Calculated properties

PBE+D3 run on rhombohedral BaSr4Al9 (R-3m) (remark: doubtful: it includes the strain energy of another functional's geometry) finished: formation energy = -0.29 eV/atom
PBEsol run on trigonal Co5PdNi4 (P3m1) finished: formation energy = 0.05 eV/atom
SevenNet-l3i5 (machine-learned potential) run on orthorhombic Mo3Co2Si3 (Cmcm) finished: formation energy = -0.46 eV/atom
RPBE run on orthorhombic SrCaCu3O5 (Imm2) finished: formation energy = -1.46 eV/atom
PBE run on orthorhombic V2HfTa2C5 (Imm2) finished: formation energy = -0.60 eV/atom
LAK run on trigonal Sr4AlIn3Sn4 (P3m1) (remark: doubtful: it includes the strain energy of another functional's geometry) finished: formation energy = -0.48 eV/atom
PBE+rVV10L run on monoclinic In4Ga2P3SbAs2 (Cm) (remark: doubtful: it includes the strain energy of another functional's geometry) finished: formation energy = -0.18 eV/atom
r²SCAN run on trigonal Hf2ZrW3N6 (P3) finished: formation energy = -1.18 eV/atom
PBEsol run on trigonal In6As5Sb (P3m1) finished: formation energy = -0.15 eV/atom
PBE run on trigonal In2CO (P3m1) finished: formation energy = -0.08 eV/atom
PBEsol run on cubic HfP (hafnium phosphide) (Fm-3m) (remark: doubtful: it includes the strain energy of another functional's geometry) finished: formation energy = -1.30 eV/atom
BLYP run on TiAl3O6 (R3) (remark: doubtful: it includes the strain energy of another functional's geometry) finished: formation energy = -3.16 eV/atom